{"formula": "Cd₃ZnTe₄", "sg": "#215", "xc": "DFT (r2SCAN)", "cell parameter a [angstrom]": 6.450, "density ρ [g/cc]": 5.650, "avg. NN distance rNN [angstrom]": 2.734}
{"formula": "Zr₅Hf₂CN₆", "sg": "#8", "case": "(001) plane strained biaxially by +1.2%", "xc": "DFT-PBEsol", "cell parameter a [angstrom]": 14.22, "unit-cell parameter b [angstrom]": 3.256, "cell length c [angstrom]": 7.840, "density ρ [g/cc]": 8.990, "avg. NN distance rNN [angstrom]": 2.260, "minimum distance from Zr to its nearest neighbors [angstrom]": 2.269}
{"formula": "Pt₃Zn₂La", "sg": "#65", "case": "+1.6% uniaxial deformation along [010]", "xc": "DFT-PBEsol", "cell parameter a [angstrom]": 5.219, "unit-cell parameter b [angstrom]": 9.506, "cell length c [angstrom]": 4.304, "density ρ [g/cc]": 13.30, "avg. NN distance rNN [angstrom]": 2.695, "minimum distance from Pt to its nearest neighbors [angstrom]": 2.604}
{"formula": "SnSi₁₁", "sg": "#21", "case": "(001) plane strained biaxially by -1.6%", "xc": "DFT (r2SCAN)", "cell parameter a [angstrom]": 2.673, "unit-cell parameter b [angstrom]": 6.747, "cell length c [angstrom]": 21.18, "density ρ [g/cc]": 3.717, "avg. NN distance rNN [angstrom]": 2.477, "minimum distance from Sn to its nearest neighbors [angstrom]": 2.673}